1. AgAl₃ (I4/mmm): DFT (r2SCAN) phonon-limited in-plane resistivity ρ_ab at 300 K 5.756 micro-ohm cm, phonon contribution to the c-axis resistivity at 300 K 6.312 micro-ohm cm, electron-phonon mass enhancement parameter λ 0.519, mean free path of electrons at 300 K 11.95 nm
2. HfIr₃ (Pm-3m), +1.2% isotropic strain within the (001) plane: PET-OMAD-S (machine-learned potential) (remark: without LO-TO splitting) top zone-centre optical mode 172 1/cm
3. GaAlNAs (P3m1): DFT (r2SCAN) formation energy -0.34 eV per atom
4. hcp Ag (P63/mmc), at 1.5 GPa: EAM (force field) lowest ω_opt(Γ) (< 0 if imaginary) 80.51 1/cm
5. ZrNbC₂ (P4/nmm), 2/2 superlattice: DFT (PBEsol) elastic Debye temperature θ_D 749.8 K
6. TaP (I4₁md), at 8 GPa: PET-OMAD-S (machine-learned potential) VRH shear modulus G 118.4 GPa, Hill-averaged Young's modulus 304.4 GPa, c11 383.1 GPa, c12 203.0 GPa, c13 167.2 GPa, c33 309.0 GPa
7. Ni₃CuIn₂ (P-6m2): MACE-MPA-0 (machine-learned potential) c44 33.90 GPa, polycrystalline Poisson's ratio ν (Hill average) 0.305, speed of sound (longitudinal, polycrystalline) 4.375 km/s, polycrystalline transverse sound velocity 2.319 km/s, elastic Debye temperature θ_D 304.4 K
8. scheelite-type HfSiO₄ (I4₁/a): PET-OMAD-S (machine-learned potential) bulk elastic modulus 247 GPa
9. B2 ScRu (Pm-3m): DFT (PBEsol) ω_max(Γ) of the simulation cell 264.5 1/cm, polycrystalline Poisson's ratio ν (Hill average) 0.336, speed of sound (longitudinal, polycrystalline) 5.527 km/s, polycrystalline transverse sound velocity 2.748 km/s, elastic Debye temperature θ_D 365.4 K
10. YNi₂B₂C (I4/mmm): DFT (PBE) DOS within ~0.2 eV of E_F 0.464 states/eV per atom
11. L12 AlCu₃: DFT (PBEsol) V/N 12.0 Å3/atom
12. cubic perovskite KMgF₃, +1.6% isotropic strain within the (001) plane: GW (G0W0 from PBE) theoretical smallest direct gap 11.53 eV